Simulation summary

Calculations on the initial uptake of tetrakis(dimethylamido)hafnium after the inhibitor (dimethylamino)trimethylsilane (100 Pa; a full layer wherever it stays) on clean (110) surface of tungsten in comparison with amorphous TiO2 bearing 4.1 OH per square nanometer (P_prec = 10 Pa) with transition-state theory on optB88-vdW//r2SCAN+rVV10 (no better than guessing on published processes) (remark: r2SCAN+rVV10 missed its lab check on sticking probabilities; first steps on ideal surfaces, not a film's selectivity; one patch of a glass that a learned potential made; this approach missed its lab check on selectivity; uptake on TiO2 is rough; uptake on W(110) may be too high) yield a log10[uptake rate on W(110) / uptake rate on TiO2] at 150 °C of 7.1, a log10[uptake rate on W(110) / uptake rate on TiO2] at 250 °C of 5.6 and a log10[uptake rate on W(110) / uptake rate on TiO2] at 350 °C of 4.6.